DFT results

When the etch step (*CH2)SiF2(CH3) + H2O(g) → *CH3 + SiF2(CH3)(OH)(g) (H2O breaking the last Si-C back bond) on OH-terminated SiO2(101) (α-cristobalite, single silanols, 4.9 OH nm⁻²) (in-plane cell area of 1.63 nm²) is calculated with transition-state theory on HSE06-D3(BJ)//r2SCAN+rVV10 with a CCSD(T) cluster correction (remark: r2SCAN+rVV10 missed its lab check on barriers), the log10(r/s⁻¹) for barrier crossing per vacant site from the gas at 1 Torr and 25 °C is -29.0, the log10(r/s⁻¹) for barrier crossing per vacant site from the gas at 1 Torr and 250 °C is -16.0, the log10(r/s⁻¹) for barrier crossing per vacant site from the gas at 1 Torr and 600 °C is -8.9, the log10 of the elementary-step rate constant in s⁻¹ from the adsorbed state at T = 25 °C is -28.7, the log10 of the elementary-step rate constant in s⁻¹ from the adsorbed state at T = 250 °C is -11.2 and the log10 of the elementary-step rate constant in s⁻¹ from the adsorbed state at T = 600 °C is -1.9.

We ran transition-state theory on rev-vdW-DF2//r2SCAN+rVV10 on the reaction GaCl3(g) + H* → GaCl2* + HCl(g) (exchange with a surface group; the two bonds swap partners) at a surface Ge atom next to Si on H/Si(001)-(2×1) (surface supercell of 2.36 nm²) (remark: not checked against measurements) and found that its log10(rate/s⁻¹) per free site from the gas at 1 Torr, 400 °C is -0.7, its log10(rate/s⁻¹) per free site from the gas at 1 Torr, 600 °C is 0.1, its log10(rate/s⁻¹) per free site from the gas at 1 Torr, 800 °C is 0.6, its log10(rate/s⁻¹) per free site from the gas at 1 Torr, 1000 °C is 1.0, its log10 k_ads→TS (k in s⁻¹) at 400 °C is 5.9 and its log10 k_ads→TS (k in s⁻¹) at 600 °C is 7.6.

When the reaction SnH4(g) → SnH3* + H* (dissociative adsorption) at two bonded surface atoms (bare Ge and bare Ge) on H-terminated Ge(110) except at the reaction site (surface supercell of 1.36 nm²) is calculated with transition-state theory on HSE06-D3(BJ)//r2SCAN+rVV10 (remark: r2SCAN+rVV10 missed its lab check on barriers), the log10(rate/s⁻¹) per free site from the gas at 1 Torr, 300 °C is 3.8, the log10(rate/s⁻¹) per free site from the gas at 1 Torr, 400 °C is 3.6, the log10(rate/s⁻¹) per free site from the gas at 1 Torr, 500 °C is 3.5, the log10 k_ads→TS (k in s⁻¹) at 300 °C is 9.0, the log10 k_ads→TS (k in s⁻¹) at 400 °C is 9.4 and the log10 k_ads→TS (k in s⁻¹) at 500 °C is 9.8.

When the reaction SiHCl3(g) → SiHCl2* + Cl* (dissociative adsorption; the two halves go to the two atoms of one dimer) at whichever two nearby dimer atoms give the lowest path (bare Si and bare Si) on bare Si(001)-2×1 surface (surface supercell of 2.36 nm²) is calculated with transition-state theory on r2SCAN+rVV10 (remark: this method missed its lab check on barriers; a barrierless path may exist), the log10(rate/s⁻¹) per free site from the gas at 1 Torr, 400 °C is 2.4, the log10(rate/s⁻¹) per free site from the gas at 1 Torr, 600 °C is 2.1, the log10(rate/s⁻¹) per free site from the gas at 1 Torr, 800 °C is 2.0, the log10(rate/s⁻¹) per free site from the gas at 1 Torr, 1000 °C is 2.0, the log10 k_ads→TS (k in s⁻¹) at 400 °C is 10.8 and the log10 k_ads→TS (k in s⁻¹) at 600 °C is 11.0.

We ran transition-state theory on ωB97M-V//r2SCAN+rVV10 on the reaction N-InMe2* + NH3 → N-InMe(NH2)* + CH4 (co-reactant's ligand exchange; following N-H* + InMe3 → N-InMe2* + CH4; the grafted In is bonded to one N and two NH2 of the surface) on β-Si3N4(0001) bearing 6.0 NH2 groups and 6.0 NH groups per nm² (surface supercell of 1.50 nm²) (remark: r2SCAN+rVV10 missed its lab check on barriers) and found that its log10(rate/s⁻¹) per free site from the gas at 1 Torr, 100 °C is -11.5, its log10(rate/s⁻¹) per free site from the gas at 1 Torr, 200 °C is -8.5, its log10(rate/s⁻¹) per free site from the gas at 1 Torr, 300 °C is -6.6, its log10(rate/s⁻¹) per free site from the gas at 1 Torr, 400 °C is -5.2, its log10 k_ads→TS (k in s⁻¹) at 100 °C is -5.9 and its log10 k_ads→TS (k in s⁻¹) at 200 °C is -2.0.